DFT results

## Nb$_{5}$SiSb$_{2}$ (I4/mcm, #140)
r²SCAN+rVV10, with independent particles results
imaginary refractive index k of the film at 193 nm: 2.14
real part of the film's complex refractive index at 193 nm: 2.38
thickness giving an optical density (OD) of 3 at a wavelength of 193 nm: 48 nm

## GaVO4 (P-1)
HSE06 results
computed electronic band gap: 4.70 eV

## Cr3Mn2Cu2Al3Si8 (P4/mmm)
r2SCAN results
D$_{calc}$: 5.44 g/cm³
energy above the lowest-energy combination of other phases: 10 meV per atom
cohesion energy: 4.31 eV/atom
density of states at the Fermi level: 0.13 per eV per atom

## KSb (Pnma, #62)
r2SCAN results
modulus of elasticity in shear: 8 GPa
elastic modulus (E): 21 GPa

## Sr$_{3}$SnI$_{2}$ (C2/m, #12), temperature: 300
r²SCAN+rVV10 results
LTC in the direction of easiest heat flow at 300 K from the phonon Boltzmann equation at the r2SCAN level: 0.62 W/(m·K)
κ$_{L}$ (avg., isotopically pure, 300 K, r2SCAN-BTE): 0.56 W/(m·K)
4ph scattering rate Γ$_{4ph}$ normalised by the total rate for heat-carrying modes at 300 K (BTE with r2SCAN force constants): 20.0 %
κ-weighted median phonon MFP (r2SCAN, BTE, 300 K): 11.0 nm
a-axis lattice thermal conductivity at 300 K (r2SCAN, phonon BTE): 0.61 W/(m·K)
b-axis κ$_{l}$ at T = 300 K obtained by solving the BTE with the r²SCAN functional: 0.54 W/(m·K)

## Hg$_{2}$WO$_{4}$ (Pc, #7)
r²SCAN with independent particles and HSE06's gap, where absorption reaches 1 per μm results
remark: by direct transitions alone, 0.55 eV above the indirect gap
threshold energy hν for an absorption coefficient of 1 per micron: 3.46 eV

## LaGeTaO$_{6}$ (P312, #149)
r2SCAN results
bulk modulus K: 155 GPa

## Ag2HgTiS4 (Pmn21)
HSE06 results
computed direct gap E$_{g}$^dir: 2.01 eV